Computed values

Within r2SCAN + T-matrix, Gd on C's site in C (Fd-3m) (neutral, 1 unpaired electron) (remark: not checked against measurements; leaves out scattering by the defect's spin or reorientation; the force constants are rough; its structure depends on the supercell's size) is found to have a lowest frequency of resonant phonon scattering, identified from phase shifts, sharp or broad of 2.2 THz.

Hf substituting for C in 4H-SiC (4H polytype, hexagonal C site, charge state +2, Hf relaxed off-center, resembling a vacancy-interstitial pair) was studied in HSE06 (partly with r2SCAN force constants) + T-matrix (remark: not checked against measurements; the defect's scattering is probably a little low; a charged defect's resonance can depend on the cell's size; from a small supercell, whose images affect the defect strongly), where its lowest frequency of resonant phonon scattering, identified from phase shifts, sharp or broad equals 3.4 THz.

Within r2SCAN + T-matrix, Pt on Ge's site in zinc-blende GeSi (F-43m) (ordered model, neutral) (remark: not checked against measurements; rough, as its electronic state depends on the k-points; the real, disordered material conducts heat much less well; rough, as an atom is too loosely held to be harmonic) is found to have a lowest frequency of resonant phonon scattering, identified from phase shifts, sharp or broad of 0.66 THz.

Within r2SCAN + T-matrix, a Cu interstitial in corundum-type Ga2O3 (defect charge of +1) (remark: not checked against measurements; the defect's scattering is probably a little low; a charged defect's resonance can depend on the cell's size; rough, as an atom is too loosely held to be harmonic) is found to have a lowest frequency of resonant phonon scattering, identified from phase shifts, sharp or broad of 1.2 THz.

Within r2SCAN + T-matrix, As substituting for O in monoclinic ZrO2 (P2_1/c) (3-fold O site, q = +5, relaxed to an off-site As_i–V_O-like geometry) (remark: not checked against measurements; the defect's scattering is probably a little low; a charged defect's resonance can depend on the cell's size; the host's anharmonic force constants fit less well than usual) is found to have a lowest frequency of resonant phonon scattering, identified from phase shifts, sharp or broad of 1.9 THz.

Within r2SCAN + T-matrix, Mn on a lattice site in Si (uncharged, 3 unpaired e⁻) (remark: not checked against measurements; leaves out scattering by the defect's spin or reorientation; rough, as its electronic state depends on the k-points; sensitive to a small gap between the defect's levels) is found to have a lowest frequency of resonant phonon scattering, identified from phase shifts, sharp or broad of 1.6 THz.

Within r2SCAN + T-matrix, Hf substituting for B in c-BAs (q = +1, Hf displaced from the lattice site after relaxation) (remark: not checked against measurements) is found to have a lowest frequency of resonant phonon scattering, identified from phase shifts, sharp or broad of 2.3 THz.

Within HSE06 (partly with r2SCAN force constants) + T-matrix, Y substituting for Zn in ZnO (defect charge of +1) (remark: not checked against measurements; the defect's scattering is probably a little low; a charged defect's resonance can depend on the cell's size) is found to have a lowest frequency of resonant phonon scattering, identified from phase shifts, sharp or broad of 1.9 THz.

Within r2SCAN + T-matrix, the aluminum monovacancy (V_Al) in AlSb (defect charge of -3) (remark: not checked against measurements; the defect's scattering is probably a little low; a charged defect's resonance can depend on the cell's size; the change in the bonds probably reaches beyond the atoms calculated; a lower structure may have been missed; this charge state may not be the stable one) is found to have a lowest frequency of resonant phonon scattering, identified from phase shifts, sharp or broad of 2.6 THz.

Within r2SCAN + T-matrix, interstitial Ta in zinc-blende BP (F-43m) (charge +1) (remark: not checked against measurements) is found to have a lowest frequency of resonant phonon scattering, identified from phase shifts, sharp or broad of 3.5 THz.

An O interstitial in GaP (electrically neutral) was studied in HSE06 (partly with r2SCAN force constants) + T-matrix (remark: not checked against measurements; rough, as an atom is too loosely held to be harmonic), where its lowest frequency of resonant phonon scattering, identified from phase shifts, sharp or broad equals 1.4 THz.

Within HSE06 (partly with r2SCAN force constants) + T-matrix, Na substituting for Al in alpha-Al2O3 (defect charge of -2) (remark: not checked against measurements; the defect's scattering is probably a little low; a charged defect's resonance can depend on the cell's size) is found to have a lowest frequency of resonant phonon scattering, identified from phase shifts, sharp or broad of 7.4 THz.

Within HSE06 (partly with r2SCAN force constants) + T-matrix, a H interstitial in ZnTe (defect charge of -1) (remark: not checked against measurements; the defect's scattering is probably a little low; a charged defect's resonance can depend on the cell's size; rough, as an atom is too loosely held to be harmonic) is found to have a lowest frequency of resonant phonon scattering, identified from phase shifts, sharp or broad of 0.80 THz.

As substituting for N in AlN (+1 charge state with 1 unpaired e⁻) was studied in PBEsol (partly with r2SCAN force constants) + T-matrix (remark: not checked against measurements; the defect's scattering is probably a little low; a charged defect's resonance can depend on the cell's size; leaves out scattering by the defect's spin or reorientation; from a small supercell, whose images affect the defect strongly; sensitive to a small gap between the defect's levels), where its lowest frequency of resonant phonon scattering, identified from phase shifts, sharp or broad equals 3.2 THz.

Within PBEsol (partly with r2SCAN force constants) + T-matrix, Hf substituting for Ga in GaN (defect charge of +1) (remark: not checked against measurements; the defect's scattering is probably a little low; a charged defect's resonance can depend on the cell's size; from a small supercell, whose images affect the defect strongly) is found to have a lowest frequency of resonant phonon scattering, identified from phase shifts, sharp or broad of 3.0 THz.

C substituting for B in BN (F-43m) (charge state q = 0, spin S = 1/2) was studied in HSE06 (partly with r2SCAN force constants) + T-matrix (remark: not checked against measurements; leaves out scattering by the defect's spin or reorientation), where its lowest frequency of resonant phonon scattering, identified from phase shifts, sharp or broad equals 24 THz.